Computed values

AlPt$_{2}$Mo (space group P4/mmm) was studied in SCAN, where its theoretical energy band gap equals 0.00 eV.
Tl$_{2}$CaI$_{4}$ (space group C2/m) (pressure: 1 GPa) was studied in HSE06 hybrid DFT, where its theoretical energy band gap equals 3.49 eV.
Within SCAN0, CuLiAuPSe$_{4}$ (space group I$\bar{4}$) (uniaxial strain ε = +1% along [001]) is found to have a theoretical energy band gap of 2.35 eV.
PdBaO$_{3}$ (space group P6$_{3}$22) (at the lattice parameters of CaPdO$_{3}$) was studied in DFT-LDA, where its theoretical energy band gap equals 1.57 eV.
Within r2SCAN meta-GGA, HfTi2C2 (space group R-3m) is found to have a theoretical energy band gap of 0.00 eV.
Cd2SO (space group P-4m2) was studied in r2SCAN meta-GGA, where its theoretical energy band gap equals 0.36 eV.
Sn$_{8}$Rh$_{3}$Co (space group P422) was studied in r2SCAN meta-GGA, where its theoretical energy band gap equals 0.00 eV.
Within DFT (PBEsol), ZnBe$_{3}$SeTe$_{3}$ (space group Pm) is found to have a theoretical energy band gap of 1.43 eV.
Within DFT-LDA, B1 MgSe (uniaxial strain ε = -0.75% along [111]) is found to have a theoretical energy band gap of 1.66 eV. Experiment gives unstrained MgSe (zinc blende, F-43m) a band gap of 4.05 eV (300 K).
Zr$_{2}$CSn MAX phase (space group P6$_{3}$/mmc) was studied in DFT (PBEsol), where its theoretical energy band gap equals 0.00 eV.
Within HSE06 hybrid DFT, Nb$_{2}$B$_{3}$ (space group Imm2) (at the lattice parameters of W$_{2}$B$_{3}$) is found to have a theoretical energy band gap of 0.00 eV.
CaSrNF (space group R3m) was studied in DD-r²SCANH, where its theoretical energy band gap equals 3.33 eV.